First-principles data

Q: What does r2SCAN give for substitutional carbon on the silicon site complexed with substitutional sulfur on the oxygen site in quartz (silica) (P3221) (charge +1, C1 symmetry, local vibrational mode: the 2nd highest of 2)?
A: The proportion of the vibrational mode's kinetic energy localised on the carbon of the defect is 0.67, the mode kinetic energy fraction on O at 1.28 Å from the defect's C is 0.17, the mode kinetic energy fraction on O at 1.29 Å from the defect's C is 0.10 and the vibration angle of the defect's C atom with respect to the c-axis is 56 degrees.

Task: estimate the r2SCAN result for substitutional lithium on the gallium site complexed with the lithium interstitial in wurtzite gallium nitride (charge -1, Cs symmetry, local vibrational mode: the 5th highest of 9 found about its light atoms, in a phonon gap) (remark: further local modes may be missing).
Answer: mode kinetic energy fraction on N at 2.38 Å from the defect's Li 0.02 and angle of the vibration direction to the c-axis for the defect's lithium atom with the greater distance to its nearest nitrogen neighbor 86 degrees

Task: estimate the r2SCAN result for the fluorine interstitial complexed with the hydrogen interstitial in monoclinic hafnium oxide (charge +1, C1 symmetry, local vibrational mode: the 2nd highest of 3, a bend or wag of H across its bond to O).
Answer: proportion of the vibrational mode's kinetic energy localised on the hydrogen of the defect 0.83 and mode kinetic energy fraction on O at 0.97 Å from the defect's H 0.10

Task: estimate the r2SCAN result for substitutional nitrogen on the oxygen site complexed with a gallium vacancy in beta-gallium oxide (C2/m) (charge +4, at a 4-fold site of Ga and a 4-fold site of O, C1 but nearly Cs symmetry, local vibrational mode: the 3rd highest of 3, mostly of atoms other than the defect's N).
Answer: fraction of the mode's kinetic energy on an O atom 1.26 Å from the defect's N (larger fraction of 2 such atoms) 0.36, kinetic energy distribution (KED) fraction for the more weakly contributing of 2 O atoms located 1.26 Å from the defect N 0.36 and mode kinetic energy fraction on O at 1.24 Å from the defect's N 0.27

Task: estimate the r2SCAN result for a substitutional carbon atom complexed with a substitutional nitrogen atom in silicon-I (charge 0, C3v symmetry, local vibrational mode: the highest of 2, 2-fold degenerate).
Answer: proportion of the vibrational mode's kinetic energy localised on the carbon of the defect 0.80, squared amplitude of the normalized mass-weighted eigenvector on a Si atom 1.90 Å from the defect C, largest of 3 such values 0.06, mode KE fraction on one Si at 1.90 Å from defect C (2nd highest of 3 values) 0.06 and 3rd largest fractional contribution to the mode kinetic energy among the 3 Si neighbors 1.90 Å away from the C of the defect 0.06

Task: estimate the r2SCAN result for the hydrogen interstitial in 2H-molybdenum disulfide (P63/mmc) (2H polytype, at the measured lattice, charge 0, Cs symmetry, local vibrational mode: the highest of 3, mainly a stretch of S-H).
Answer: proportion of the vibrational mode's kinetic energy localised on the hydrogen of the defect 0.97, mode kinetic energy fraction on S at 1.40 Å from the defect's H 0.02 and vibration angle of the defect's H atom with respect to the c-axis 44 degrees

Task: estimate the r2SCAN result for the hydrogen interstitial complexed with the hydrogen interstitial in 4H-silicon carbide (4H polytype, charge 0, C3v symmetry, local vibrational mode: the 2nd highest of 3, mainly a rattling of the whole H2 molecule, 2-fold degenerate).
Answer: fractional contribution to the mode's kinetic energy from the defect's other hydrogen atom 0.82 and fraction of the mode's kinetic energy on one of the two H atoms of the defect 0.12

Q: What does r2SCAN give for substitutional phosphorus on the silicon site complexed with substitutional phosphorus on the silicon site in β-silicon nitride (P63/m) (charge 0, Cs symmetry, local vibrational mode: the 3rd highest of 4, in a phonon gap)?
A: The fraction of the mode's kinetic energy on an N atom 1.70 Å from the defect's P (larger fraction of 2 such atoms) is 0.32, the kinetic energy distribution (KED) fraction for the more weakly contributing of 2 N atoms located 1.70 Å from the defect P is 0.30 and the proportion of the vibrational mode's kinetic energy localised on the phosphorus of the defect is 0.12.